Calculated properties

ScBaSe₂F (No. 123) / DFT (r2SCAN) / rms displacement at 298 K (F, c) 0.076 Å / rms displacement at 298 K (F, perpendicular to c) 0.139 Å
beta-PbO (Pbcm), at 300 K / r2SCAN+rVV10 / median free path (heat carriers) 21 nm / median speed (heat carriers) 1.6 km/s / median lifetime (heat carriers) 14 ps
BeZnTe₂ (No. 31) / r2SCAN+rVV10 and r2SCAN (remark: signs depend on the cell's orientation) / piezoelectric strain coefficient (d15) 1.6 pC/N / piezoelectric strain coefficient (d24) 0.5 pC/N / piezoelectric strain coefficient (d31) 0.5 pC/N / piezoelectric strain coefficient (d32) 0.7 pC/N / piezoelectric strain coefficient (d33) -1.8 pC/N
Ni₂Ti₂GeSb (No. 122), at 600 K / DFT (r2SCAN) / frequency below which heat is carried in 100 nm grains (50%) 84 cm-1 / frequency below which heat is carried in 100 nm grains (90%) 186 cm-1
CuMgLaP₂ (No. 156) / DFT (r2SCAN) / nearest neighbours (Mg–P) 2.47 Å / nearest neighbours (Cu–P) 2.49 Å / nearest neighbours (La–P) 2.92 Å
MgVC₂O₆ (No. 148), at 300 K / r2SCAN+U / lattice thermal conductivity (a) 19 W/(m K) / lattice thermal conductivity (b) 19 W/(m K) / lattice thermal conductivity (c) 15 W/(m K)
MgNi2O3 (Immm) / r2SCAN+U (remark: without LO-TO splitting) / top optical phonon 509 cm-1
La2MgSnO6 (P21/c) / DFT (r2SCAN) / rms displacement at 298 K (La, a) 0.071 Å / rms displacement at 298 K (La, b) 0.073 Å / rms displacement at 298 K (La, c) 0.071 Å / rms displacement at 298 K (Mg, a) 0.069 Å / rms displacement at 298 K (Mg, b) 0.070 Å / rms displacement at 298 K (Mg, c) 0.068 Å
AlInO₂ (No. 166), at 300 K / DFT (r2SCAN) (remark: These force constants put the top of the spectrum at 704 cm⁻¹, where frozen waves give 798, so the fit is doubtful) / cubic forces at classical thermal displacements percent of harmonic 13 / four phonon percent of heat carrying phonons scattering 10 / tunnelling percent of conductivity 0.00
TiGeTe6 (C2/m) / r2SCAN+rVV10 / volume 29.8 Å³/atom
IrSrP (No. 198) / DFT (r2SCAN) / vibrational free energy (50 K) 34 meV/atom / vibrational free energy (100 K) 30 meV/atom / vibrational free energy (200 K) 10 meV/atom / vibrational free energy (298 K) -20 meV/atom / vibrational free energy (600 K) -154 meV/atom / vibrational free energy (1000 K) -391 meV/atom
InNaP₂O₇ (No. 14) / DFT (r2SCAN) / electronic permittivity 2.61 / ionic permittivity 4.67 / refractive index 1.62 / birefringence 0.025 / reflectance below the gap 0.055 / electronic polarisability 11.7 Å³ per formula unit
In7GaO12 (C2/c) / DFT (r2SCAN) / highest mode slope 5.7 cm-1/GPa / highest mode Gruneisen parameter 1.54 / least Gruneisen parameter of modes from 50 cm-1 -0.4 / bulk modulus 172 GPa
InYBa₂Se₅ (No. 36), at 600 K / r2SCAN+rVV10 / median speed (heat carriers along the best direction) 1.3 km/s / median lifetime (heat carriers along the best direction) 4.8 ps
ScNi₂BiO₆ (No. 146), at 300 K / r2SCAN+U / frequency below which heat is carried (50%) 55 cm-1 / frequency below which heat is carried (90%) 106 cm-1
ScAgTe₂O₈ (No. 65) / DFT (r2SCAN) / mean on site force constant (Ag) 103 N/m / mean on site force constant (Sc) 185 N/m / mean on site force constant (Te) 603 N/m / mean on site force constant (O) 196 N/m